Calculated properties

Task: estimate the DFT-LDA result for CdZnMg2Cl8 [No. 2].
Answer: VRH shear modulus G 14.67 GPa and Young's modulus (Voigt–Reuss–Hill average) 37.61 GPa

Q: What does DFT (PBE) give for a (001) film of germanium dioxide (about 9 Å thick, with Te for the outermost O)?
A: The calculated band gap E_g is 0.00 eV.

Q: What does revPBE give for Ga3Al5PAs7 [No. 8]?
A: The enthalpy of formation is -0.45 eV/atom.

Task: estimate the MEAM (force field) result for CoFeMn2 [No. 99].
Answer: C44 100.6 GPa and Hill-averaged Poisson ratio 0.363

Task: estimate the r2SCAN meta-GGA result for the V_Cl[0] defect in a sheet of aluminum chloride (32-atom cell).
Answer: thickness between the outermost atoms 2.919 Å, average outward relaxation of the first-neighbor shell around the defect -0.015 Å and largest displacement of a host atom 0.247 Å

Q: What does DFT (PBEsol) give for the V_Th[0] defect in ThSbTe [No. 129] (24-atom cell, from the pure elements)?
A: The ΔE_f is 1.91 eV.

Q: What does DFT (PBEsol) give for the W_Zr defect in TaZr2C2N [No. 139] (1 in 10)?
A: The energy of substitution is 2.14 eV.

Task: estimate the DFT-LDA result for a sheet of Sn2TiSe6 [No. 12] (1 layer).
Answer: DOS within ~0.2 eV of E_F 0.270 states/eV per atom

Task: estimate the DFT (PBEsol) result for yttrium orthoaluminate(11-20) surface [No. 167] (7.9 Å film).
Answer: surface formation energy 1.44 J m-2

Q: What does r2SCAN meta-GGA give for a neutral Ge interstitial in Ge5Si3 [R3m] (32-atom cell, Si-rich) (remark: doubtful: it includes the strain energy of another functional's geometry)?
A: The ΔE_f is 4.06 eV.

Q: What does DFT (PBEsol) give for the Ag_Cu defect in CsCl-type PdCu (1 in 16)?
A: The unit-cell edge length a is 2.976 Å, the ⟨d_NN⟩ (dopant site, 8-fold coordination) is 2.648 Å and the lattice volume change on a per-atom basis is 1.329 %.

Q: What does HSE06 hybrid DFT give for bismuth oxyselenide(100) surface [No. 139] (3.9 Å film)?
A: The calculated smallest valence-to-conduction band gap at the same k-point is 2.265 eV.